DFT results

We ran LDA on ZrHfMg2O6 [R3] (remark: doubtful) and found that its orientationally averaged effective hole mass (harmonic average) is 2.371 mₑ.

We ran rev-vdW-DF2 on an ultrathin sheet of dibismuth tritelluride (Bi2Te3) [R-3m] (1 ML) and found that its IP is 5.54 eV. In experiments on Bi2Te3 (R-3m), the ionisation energy is 5.3 eV (photoemission threshold).